Computed values

We ran MS-B86bl on a (001) slab of ScPdAg intermetallic (space group No. 63) (film thickness 10.7 Å) and found that its vacuum work function is 3.77 eV.
We ran rVV10 on Br substituting for C in AgNCO (space group P21/m) (1 in 8) and found that its net magnetic moment of the simulation cell (spin only) is 1 μ_B and its maximum spin magnetic moment on a single atom is 0.248 μ_B.
We ran r2SCAN meta-GGA on a (010) slab of rubidium lithium arsenide (Rb2LiAs) (space group No. 63) (film thickness 20.5 Å) (remark: doubtful: the gap is so narrow that the bands may be crossed or inverted) and found that its calculated direct band gap is 0.081 eV.
We ran HSE12s on the (10-10) surface of CsKNaP (space group P-3m1) (4.5 Å film) and found that its electron affinity (EA) is 1.46 eV.
When a (11-20) slab of scandium sulfide (ScS) (space group No. 194) (film thickness 5.4 Å) is calculated with DFT-LDA, the density of electronic states g(E) within roughly 0.4 eV on either side of the Fermi level is 0.632 states/eV per atom.
When Li substituting for Sn in cubic BaSnO3 (space group Pm-3m) (1 in 8) is calculated with r²SCAN+D3(BJ), the net magnetic moment of the simulation cell (spin only) is 3 μ_B and the maximum spin magnetic moment on a single atom is 0.293 μ_B.
We ran mBEEF on the (11-20) surface of Ga2Al2NP3 (space group R3m) (9.2 Å film) and found that its calculated energy gap is 1.70 eV.
When a (100) film of MnGe4Se5 (about 9 Å thick, with Pb for the outermost Ge) is calculated with GGA-PBEsol, the magnetization M is 0.50 μ_B/atom.
We ran r²SCAN+D3(BJ) on a neutral As vacancy (site 2 of 3) in Ga3AlNAs3 (space group Pmm2) (32-atom cell, from the pure elements) and found that its energy of formation is 2.75 eV.
When the (100) surface of BaAgSn (space group P4/nmm) (4.9 Å film) is calculated with BEEF-vdW (remark: doubtful: it includes the strain energy of another functional's geometry), the γ_surf is 0.52 J m⁻².
We ran r2SCAN meta-GGA on the (010) surface of Ti6WIr5 (space group Cmmm) (12.9 Å film) and found that its average nearest-neighbour interatomic distance is 2.628 Å, its slab thickness between the outermost nuclei is 11.07 Å and its closest atom–atom distance is 2.527 Å.
When a neutral B interstitial (B_i) in CaLa2Bi9 intermetallic (space group No. 123) (24 atoms per supercell) is calculated with r2SCAN meta-GGA, the maximum change in position of a host atom is 0.315 Å.